{"formula": "reaction Ru(Me-amd)2(CO)* → Ru(Me-amd)2* + CO* on Ru(0001)", "case": "Me-amd: N,N'-dimethylacetamidinate", "xc": "RPBE//rev-vdW-DF2", "remark": "this method puts whole depositions too far uphill", "ΔE_r (each adsorbed species calculated separately) [eV]": -0.30}
{"formula": "CaPd2P2", "sg": "I4/mmm, #139", "case": "r2SCAN-relaxed structure", "xc": "HSE06", "average carrier speed at the Fermi level [×10⁵ m/s]": 8.15}
{"formula": "clean Si(001)-2×1", "case": "reaction SiH2Cl2(g) → SiHCl2* + H* (dissociative adsorption; SiHCl2 goes to the P atom and H to the Si atom) at the two atoms of one dimer (bare Si and bare P), 2.36 nm² cell", "xc": "rev-vdW-DF2//r2SCAN+rVV10", "remark": "not checked against measurements", "pre-reaction adsorption energy, negative when bound [eV]": -0.47, "ΔE_rxn from the separated reactants to the product [eV]": -1.47}
{"formula": "one iron atom on an unsupported, defect-free monolayer of 1H-MoTe2", "xc": "r2SCAN+rVV10", "remark": "not checked against measurements; assumes that the spin changes freely", "penetration barrier through the sheet from the most stable site [eV]": 2.69}